First-principles data

Task: estimate the harmonic transition-state theory on r²SCAN+rVV10//rev-vdW-DF2 result for the reaction C2H5* → C2H4* + H* on Si-terminated ZrSi2(021) (axes c < a < b) (remark: the same calculation in rev-vdW-DF2 missed its lab check on barriers).
Answer: log10 of the forward rate constant in s⁻¹ (200 °C) -3.7, log10 of the forward rate constant in s⁻¹ (300 °C) -0.8, log10 of the forward rate constant in s⁻¹ (400 °C) 1.2 and log10 of the backward rate constant in s⁻¹ (300 °C, per site at unit coverages) 0.6

Task: estimate the harmonic transition-state theory on rev-vdW-DF2 result for the surface reaction CCHCCHO(ads) + O(ads) → CCHCCO(ads) + OH(ads) on Ru(10-11) (remark: this method missed its lab check on barriers).
Answer: log10 of the forward rate constant in s⁻¹ (200 °C, per site at unit coverages) -4.8, log10 of the forward rate constant in s⁻¹ (300 °C, per site at unit coverages) -1.7, log10 of the forward rate constant in s⁻¹ (400 °C, per site at unit coverages) 0.5 and log10 of the backward rate constant in s⁻¹ (300 °C, per site at unit coverages) 2.0

Task: estimate the harmonic transition-state theory on r²SCAN+rVV10//rev-vdW-DF2 result for the reaction MoOCl3* + Al* → MoOCl2* + AlCl* on Mo(110) (remark: the same calculation in rev-vdW-DF2 missed its lab check on barriers; the saddle is mainly another motion than the bond's breaking; further bonds break past the saddle).
Answer: log10 of the forward rate constant in s⁻¹ (200 °C, per site at unit coverages) 6.2, log10 of the forward rate constant in s⁻¹ (300 °C, per site at unit coverages) 7.4, log10 of the forward rate constant in s⁻¹ (400 °C, per site at unit coverages) 8.2 and log10 of the backward rate constant in s⁻¹ (300 °C, per site at unit coverages) 7.0

Q: What does harmonic transition-state theory on optB88-vdW//rev-vdW-DF2 give for Si2H6* + Cl* → SiH3SiH2* + HCl* on Si-terminated tetragonal MoSi2(112) (remark: the same calculation in rev-vdW-DF2 missed its lab check on barriers)?
A: The log10 of the forward rate constant in s⁻¹ (200 °C, per site at unit coverages) is -3.1, the log10 of the forward rate constant in s⁻¹ (300 °C, per site at unit coverages) is -0.5, the log10 of the forward rate constant in s⁻¹ (400 °C, per site at unit coverages) is 1.4 and the log10 of the backward rate constant in s⁻¹ (300 °C, per site at unit coverages) is 4.8.

Task: estimate the harmonic transition-state theory on optB88-vdW//rev-vdW-DF2 result for RhO2* → RhO* + O* on Rh(111) (remark: the same calculation in rev-vdW-DF2 missed its lab check on barriers).
Answer: log10 of the forward rate constant in s⁻¹ (200 °C) 10.5, log10 of the forward rate constant in s⁻¹ (300 °C) 10.9, log10 of the forward rate constant in s⁻¹ (400 °C) 11.2 and log10 of the backward rate constant in s⁻¹ (300 °C, per site at unit coverages) 11.9

Q: What does harmonic transition-state theory on optB88-vdW//rev-vdW-DF2 give for the surface reaction CH2CHO(ads) + O(ads) → CH2CO(ads) + OH(ads) on Ir(111) (remark: the same calculation in rev-vdW-DF2 missed its lab check on barriers; a lower path, on which other bonds change too, may exist)?
A: The log10 of the forward rate constant in s⁻¹ (200 °C, per site at unit coverages) is -0.9, the log10 of the forward rate constant in s⁻¹ (300 °C, per site at unit coverages) is 1.5, the log10 of the forward rate constant in s⁻¹ (400 °C, per site at unit coverages) is 3.3 and the log10 of the backward rate constant in s⁻¹ (300 °C, per site at unit coverages) is 1.1.

Q: What does harmonic transition-state theory on optB88-vdW//rev-vdW-DF2 give for W(C2H5)F2* → W(C2H5)F* + F* on W(110) (remark: the same calculation in rev-vdW-DF2 missed its lab check on barriers)?
A: The log10 of the forward rate constant in s⁻¹ (200 °C) is 10.2, the log10 of the forward rate constant in s⁻¹ (300 °C) is 10.8, the log10 of the forward rate constant in s⁻¹ (400 °C) is 11.2 and the log10 of the backward rate constant in s⁻¹ (300 °C, per site at unit coverages) is 9.3.

Task: estimate the harmonic transition-state theory on rev-vdW-DF2 result for the decomposition of adsorbed Al(N(CH3)2)2Br to adsorbed Al(N(CH3)2)Br and adsorbed N(CH3)2 on the Al-terminated (110) surface of γ-TiAl (remark: this method missed its lab check on barriers).
Answer: log10 of the forward rate constant in s⁻¹ (200 °C) 5.0, log10 of the forward rate constant in s⁻¹ (300 °C) 6.5, log10 of the forward rate constant in s⁻¹ (400 °C) 7.5, log10 of the backward rate constant in s⁻¹ (300 °C, per site at unit coverages) 6.3 and log10 of the reaction probability per collision from the gas (300 °C) 0.0